{"formula": "Pb3Si", "sg": "P-4m2", "xc": "RPBE", "cell volume per atom [A^3/atom]": 38.3}
{"formula": "BAlPSb", "sg": "Pmm2", "xc": "r2SCAN", "mean density of states in a window of roughly ±0.2 eV centred on EF [states/eV per atom]": 0.249, "average electron speed at the Fermi level [10⁵ m/s]": 5.350}